Calculations on the (001) surface of Mg5In6Ga (space group Immm) (13.5 Å film) with r2SCAN meta-GGA yield a mean distance to the nearest neighbour of 3.110 Å, a distance between the film's outermost nuclei of 11.56 Å and a shortest distance between two atoms of 3.054 Å.
With HSE06+D3, we obtain for a freestanding sheet of SnHfS4 (space group C2/c) (1L nanosheet) a mean distance to the nearest neighbour of 2.518 Å, a height between the outermost atoms of 2.914 Å, a lattice constant a of 6.289 Å and a lattice constant b of 7.324 Å.
Calculations on the (010) surface of K2PbSSe (space group P21/m) (10.8 Å film) with HSE06 hybrid DFT yield a mean distance to the nearest neighbour of 2.815 Å, a distance between the film's outermost nuclei of 10.06 Å and a shortest distance between two atoms of 2.511 Å.
With r2SCAN meta-GGA, we obtain for the (101) surface of YGeS (space group P4/nmm) (17.2 Å thick) a mean distance to the nearest neighbour of 2.660 Å, a distance between the film's outermost nuclei of 16.80 Å and a shortest distance between two atoms of 2.493 Å.
With r2SCAN meta-GGA, we obtain for the (100) surface of In2CuAsS2 (space group I-4m2) (6.1 Å thick) a mean distance to the nearest neighbour of 2.412 Å, a distance between the film's outermost nuclei of 4.838 Å and a shortest distance between two atoms of 2.254 Å.
With HSE06 hybrid DFT, we obtain for the (010) surface of Sr4SSe3 (space group P2/c) (8.7 Å thick) a mean distance to the nearest neighbour of 2.972 Å, a distance between the film's outermost nuclei of 6.600 Å and a shortest distance between two atoms of 2.899 Å.
Calculations on the (110) surface of Zr4PdAu (space group P4/mmm) (4.7 Å film) with r2SCAN meta-GGA yield a mean distance to the nearest neighbour of 2.762 Å, a distance between the film's outermost nuclei of 2.809 Å and a shortest distance between two atoms of 2.645 Å.
Calculations on the (11-20) surface of Ni2PdPt (space group R3m) (5.3 Å thick) with r2SCAN meta-GGA yield a mean distance to the nearest neighbour of 2.488 Å, a distance between the film's outermost nuclei of 4.143 Å and a shortest distance between two atoms of 2.384 Å.
Calculations on the (100) surface of Bi2Ti (space group Fddd) (8.6 Å thick) with r2SCAN meta-GGA yield a mean distance to the nearest neighbour of 2.876 Å, a distance between the film's outermost nuclei of 7.623 Å and a shortest distance between two atoms of 2.782 Å.
With DFT (PBEsol), we obtain for a (001) slab of AuCsTe (≈14 Å thick, Cs → Na substitution at the outermost Cs sites) a mean distance to the nearest neighbour of 2.907 Å, a height between the outermost atoms of 11.61 Å and a distance from a replaced site to the nearest atom of the rest of the film of 3.290 Å.
Calculations on the (010) surface of Au4TiMg (space group Cmmm) (12.9 Å thick) with r2SCAN meta-GGA yield a mean distance to the nearest neighbour of 2.783 Å and a shortest distance between two atoms of 2.759 Å.
Calculations on a freestanding sheet of CuP2BiSe6 (space group R-3) (1L nanosheet) with HSE06+D3 yield a mean distance to the nearest neighbour of 2.278 Å, a height between the outermost atoms of 3.580 Å and a lattice constant a of 6.571 Å.